Co on Si's site in 3C-SiC in F-43m (3C polytype, charge -1, spin 2, about D2d symmetry, nucleus: C with 3 Si at 1.85 Å and 1 Co at 1.99 Å, 1.99 Å from the atom with the most spin, mean of 4 alike) was studied in r2SCAN on HSE06 geometries, where its spin density integrated over the atom's Voronoi cell equals 0.199 electrons.

C on O's site next to C on O's site in monoclinic ZrO2 in P21/c (charge -1, spin 1/2, on the O site with 4 Zr at a mean 2.21 Å and the O site with 3 Zr at a mean 2.09 Å, about C1 symmetry, nucleus: Zr with 6 O at 2.08 to 2.29 Å and 1 C at 2.38 Å, 3.72 Å from the atom with the most spin) was studied in r2SCAN on HSE06 geometries (remark: this charge is never the stable one), where its spin density integrated over the atom's Voronoi cell equals 0.068 electrons.

A missing Si atom adjacent to a Sn dopant on a Ge site in zinc-blende SiGe in F-43m, No. 216 (an ordered alloy, charge -1, spin 1/2, about Cs symmetry, nucleus: Si with 4 Ge at 2.39 to 2.41 Å, 2.41 Å from the atom with the most spin, mean of 2 alike) was studied in HSE06 (remark: sensitive to the k-mesh), where its spin density integrated over the atom's Voronoi cell equals 0.036 electrons, its site-projected net spin of s character (PAW sphere) equals 0.001 electrons, its p contribution to the site's PAW-sphere spin magnetisation equals 0.012 electrons and its d-orbital spin population in the atom's PAW sphere equals 0.002 electrons.

Within r2SCAN on HSE06 geometries, H in an interstitial position adjacent to a F dopant on an O site in hafnon (HfSiO4) (charge -1, spin 1/2, about C1 symmetry, nucleus: F with 1 Si at 1.98 Å, 1 H at 2.03 Å and 2 Hf at 2.25 to 2.26 Å, part of the defect, 2.26 Å from the atom with the most spin) (remark: this charge is never the stable one) is found to have a spin density integrated over the atom's Voronoi cell of 0.029 electrons.

Within HSE06, a Ta dopant on a Hf site adjacent to a Ba dopant on a Hf site in monoclinic HfO2 (charge 0, spin 1/2, about C1 symmetry, nucleus: Hf with 7 O at 2.00 to 2.77 Å, 2.77 Å from the atom with the most spin) (remark: this charge is never the stable one) is found to have a spin density integrated over the atom's Voronoi cell of -0.010 electrons, a p contribution to the site's PAW-sphere spin magnetisation of -0.001 electrons and a d-orbital spin population in the atom's PAW sphere of -0.009 electrons.

A Mg dopant on a Si site adjacent to a Mg dopant on a Si site in alpha-quartz SiO2 (charge -1, spin 1/2, about C1 symmetry, nucleus: Si with 4 O at 1.60 to 1.61 Å, 6.6 Å from the atom with the most spin) was studied in r2SCAN on HSE06 geometries, where its spin density integrated over the atom's Voronoi cell equals 0.000 electrons.

Within HSE06, a Se dopant on an As site adjacent to an O dopant on an As site in ZB GaAs (charge +1, spin 1/2, about Cs symmetry, nucleus: Ga with 4 As at 2.44 to 2.46 Å, 4.09 Å from the atom with the most spin, mean of 2 alike) (remark: this charge is never the stable one) is found to have a spin density integrated over the atom's Voronoi cell of 0.025 electrons, a site-projected net spin of s character (PAW sphere) of 0.006 electrons, a p contribution to the site's PAW-sphere spin magnetisation of 0.013 electrons and a d-orbital spin population in the atom's PAW sphere of 0.004 electrons.

Si on P's site in zinc-blende InP in F-43m (charge 0, spin 1/2, about Cs symmetry, nucleus: P with 4 In at 2.56 to 2.57 Å, 4.2 Å from the atom with the most spin, mean of 2 alike) was studied in r2SCAN on HSE06 geometries (remark: sensitive to the k-mesh), where its spin density integrated over the atom's Voronoi cell equals 0.051 electrons.

Within r2SCAN on HSE06 geometries, a Hf dopant on a La site adjacent to a F dopant on an O site in A-type La2O3 (charge -1, spin 1/2, on the O site with 6 La at a mean 2.73 Å, about C1 symmetry, nucleus: La with 7 O at 2.30 to 2.90 Å, 3.7 Å from the atom with the most spin) (remark: the cell is far too small for this state) is found to have a spin density integrated over the atom's Voronoi cell of 0.090 electrons.

Interstitial Ti in diamond-cubic Ge in Fd-3m (at the measured lattice, charge +2, spin 1, about C3v symmetry, nucleus: Ge with 4 Ge at 2.44 to 2.45 Å, 6.18 Å from the atom with the most spin, mean of 3 alike) was studied in HSE06, where its spin density integrated over the atom's Voronoi cell equals 0.002 electrons, its site-projected net spin of s character (PAW sphere) equals 0.001 electrons and its p contribution to the site's PAW-sphere spin magnetisation equals 0.001 electrons.

F on O's site next to F on O's site in HfZrO4 in Pc (polar orthorhombic phase, Hf and Zr in alternate (001) planes, charge +1, spin 1/2, on the O site with 1 Hf and 2 Zr at a mean 2.11 Å and the O site with 2 Hf and 1 Zr at a mean 2.11 Å, about C1 symmetry, nucleus: F with 2 Zr at 2.18 to 2.30 Å, 1 Hf at 2.23 Å and 1 O at 2.47 Å, part of the defect, 2.18 Å from the atom with the most spin) was studied in r2SCAN on HSE06 geometries (remark: this charge is never the stable one), where its spin density integrated over the atom's Voronoi cell equals 0.025 electrons.

A missing O atom adjacent to a Si dopant on an Y site in cubic Y2O3 in Ia-3, No. 206 (charge 0, spin 1/2, on the Y site with 6 O at a mean 2.28 Å, about C1 symmetry, nucleus: Y with 5 O at 2.17 to 2.33 Å, 3.95 Å from the atom with the most spin) was studied in HSE06 (remark: this charge is never the stable one), where its spin density integrated over the atom's Voronoi cell equals 0.075 electrons, its site-projected net spin of s character (PAW sphere) equals 0.004 electrons, its p contribution to the site's PAW-sphere spin magnetisation equals 0.015 electrons, its d-orbital spin population in the atom's PAW sphere equals 0.016 electrons and its f-electron spin density integrated over the atomic PAW sphere equals 0.001 electrons.

Ga on Mg's site next to a vacancy of O in MgO in Fm-3m (charge 0, spin 1/2, about C4v symmetry, nucleus: O with 6 Mg at 2.10 to 2.11 Å, 4.51 Å from the atom with the most spin, mean of 4 alike) was studied in r2SCAN on HSE06 geometries, where its spin density integrated over the atom's Voronoi cell equals 0.024 electrons.

Ga on Ti's site next to interstitial H in rutile TiO2 in P42/mnm (charge -1, spin 1/2, about C1 symmetry, nucleus: Ti with 6 O at 1.86 to 2.05 Å, 2.88 Å from the atom with the most spin) was studied in HSE06, where its spin density integrated over the atom's Voronoi cell equals 0.067 electrons, its site-projected net spin of s character (PAW sphere) equals 0.001 electrons and its d-orbital spin population in the atom's PAW sphere equals 0.067 electrons.

Within r2SCAN on HSE06 geometries, a Si vacancy adjacent to a Bi substitutional in diamond cubic Si in Fd-3m, No. 227 (charge 0, spin 1/2, about Cs symmetry, nucleus: Si with 4 Si at 2.36 Å, 3.84 Å from the atom with the most spin, mean of 2 alike) (remark: the ground state is unsure; may be spin-contaminated) is found to have a spin density integrated over the atom's Voronoi cell of 0.033 electrons.

Within HSE06, Ga on Sn's site next to Nb on Sn's site in rutile SnO2 in P42/mnm (charge +1, spin 1/2, about Cs symmetry, nucleus: Sn with 6 O at 2.05 to 2.09 Å, 4.85 Å from the atom with the most spin, mean of 2 alike) is found to have a spin density integrated over the atom's Voronoi cell of 0.000 electrons.

A Zn dopant on a Ga site adjacent to a Fe dopant on a Ga site in beta-Ga2O3 (charge +1, spin 3/2, on the Ga site with 4 O at a mean 1.84 Å and the Ga site with 6 O at a mean 2.00 Å, about C1 symmetry, nucleus: Fe with 6 O at 1.72 to 2.00 Å, part of the defect and with the most spin) was studied in PBEsol on HSE06 geometries (remark: the ground state is unsure), where its spin density integrated over the atom's Voronoi cell equals 2.141 electrons.

Within PBEsol on HSE06 geometries, an Os dopant on a Ga site in zinc-blende GaP in F-43m, No. 216 (charge 0, spin 1/2, about C3v symmetry, nucleus: Ga with 4 P at 2.36 Å, 7.78 Å from the atom with the most spin, mean of 3 alike) is found to have a spin density integrated over the atom's Voronoi cell of 0.006 electrons.

Within DD-PBE0 on HSE06 geometries, an Ir dopant on an Al site in corundum (Al2O3) (charge -1, spin 1/2, about C1 symmetry, nucleus: Ir with 6 O at 2.04 to 2.27 Å, part of the defect and with the most spin) is found to have a spin density integrated over the atom's Voronoi cell of 0.739 electrons.

H in an interstitial position adjacent to a Mg substitutional in diamond (C) (charge +1, spin 1, about C3v symmetry, nucleus: C with 4 C at 1.52 to 1.55 Å, 2.28 Å from the atom with the most spin, mean of 6 alike) was studied in r2SCAN on HSE06 geometries, where its spin density integrated over the atom's Voronoi cell equals 0.041 electrons.